Calculated properties

* 2H-AlP: DFT (PBEsol) mean lattice thermal conductivity at 300 K 74.09 W/(m K), lattice thermal conductivity across the c axis at 300 K 74.89 W/(m K), lattice thermal conductivity along the c axis at 300 K 72.49 W/(m K), mean lattice thermal conductivity at 300 K with a single isotope of each element 74.09 W/(m K); vs observed: AlP (F-43m): thermal conductivity = 0.9 W/(cm K), or 90 W/(m K) (300 K); AlP (cubic, F-43m): thermal conductivity = 92 W/(m K); AlP (zincblende, F-43m): thermal conductivity = 0.9 W/(cm K), or 90 W/(m K)
* PbSb2O6-type CaSb2O6 [P-31m]: PET-OMat-S (machine-learned potential) mean lattice thermal conductivity at 300 K 10.09 W/(m K), lattice thermal conductivity across the c axis at 300 K 12.96 W/(m K), lattice thermal conductivity along the c axis at 300 K 4.356 W/(m K), mean lattice thermal conductivity at 300 K with a single isotope of each element 10.19 W/(m K)
* Ca2PI [R-3m]: PET-OMat-S+D3(BJ) (machine-learned potential) mean lattice thermal conductivity at 300 K 3.301 W/(m K), lattice thermal conductivity across the c axis at 300 K 3.780 W/(m K), lattice thermal conductivity along the c axis at 300 K 2.342 W/(m K), mean lattice thermal conductivity at 300 K with a single isotope of each element 3.316 W/(m K)
* low quartz (SiO2), under biaxial strain of +2.4% in the (0001) plane: PET-OMAD-S (machine-learned potential) mean lattice thermal conductivity at 300 K 3.834 W/(m K), lattice thermal conductivity across the c axis at 300 K 3.347 W/(m K), lattice thermal conductivity along the c axis at 300 K 4.809 W/(m K), mean lattice thermal conductivity at 300 K with a single isotope of each element 3.841 W/(m K); vs observed: unstrained SiO2 (quartz, P3121): thermal conductivity = 7.69 W/(m K), thermal conductivity = 6.69 W/(m K) (single crystal, in the basal plane, 273 to 290 K), thermal conductivity = 11 W/(m K) (single crystal, along c, 273 to 290 K)
* hexagonal La2O3 [P-3m1], under uniaxial strain of -0.5% in the [11-20] direction: PET-MAD-S 1.6 (machine-learned potential) mean lattice thermal conductivity at 300 K 3.073 W/(m K), lattice thermal conductivity across the c axis at 300 K 3.271 W/(m K), lattice thermal conductivity along the c axis at 300 K 2.677 W/(m K), mean lattice thermal conductivity at 300 K with a single isotope of each element 3.074 W/(m K)
* Al2AsP [P-4m2], 2 + 2 superlattice: DFT (PBEsol) mean lattice thermal conductivity at 300 K 38.55 W/(m K), lattice thermal conductivity across the c axis at 300 K 44.06 W/(m K), lattice thermal conductivity along the c axis at 300 K 27.52 W/(m K), mean lattice thermal conductivity at 300 K with a single isotope of each element 38.55 W/(m K)
* antifluorite Li2Se: PET-OMat-S (machine-learned potential) mean lattice thermal conductivity at 300 K 8.570 W/(m K), mean lattice thermal conductivity at 300 K with a single isotope of each element 9.183 W/(m K)
* SrMg2Sb2 [P-3m1], under biaxial strain of -2% in the (0001) plane: PET-OMat-S+D3(BJ) (machine-learned potential) mean lattice thermal conductivity at 300 K 6.981 W/(m K), lattice thermal conductivity across the c axis at 300 K 6.742 W/(m K), lattice thermal conductivity along the c axis at 300 K 7.459 W/(m K), mean lattice thermal conductivity at 300 K with a single isotope of each element 7.076 W/(m K)
* Si: PET-MAD-S 1.6 (machine-learned potential) mean lattice thermal conductivity at 300 K 159.6 W/(m K), mean lattice thermal conductivity at 300 K with a single isotope of each element 170.4 W/(m K); vs observed: thermal conductivity = 150 W/(m K) (bulk)
* zinc-blende Si0.5Ge0.5, under biaxial strain of -0.8% in the (001) plane: DFT (PBEsol) (remark: doubtful) mean lattice thermal conductivity at 300 K 104.7 W/(m K), lattice thermal conductivity across the c axis at 300 K 103.0 W/(m K), lattice thermal conductivity along the c axis at 300 K 108.0 W/(m K), mean lattice thermal conductivity at 300 K with a single isotope of each element 140.9 W/(m K)
* rhombohedral YOF [R-3m]: PET-MAD-S 1.6 (machine-learned potential) mean lattice thermal conductivity at 300 K 6.657 W/(m K), lattice thermal conductivity across the c axis at 300 K 7.479 W/(m K), lattice thermal conductivity along the c axis at 300 K 5.012 W/(m K), mean lattice thermal conductivity at 300 K with a single isotope of each element 6.657 W/(m K)
* zinc-blende CdTe [F-43m], at 4 GPa: DFT (PBEsol) (remark: doubtful) mean lattice thermal conductivity at 300 K 2.209 W/(m K), mean lattice thermal conductivity at 300 K with a single isotope of each element 2.229 W/(m K); vs observed: CdTe (sphalerite, F-43m) at ambient pressure: thermal conductivity = 5.85 W/(m K) (300 K)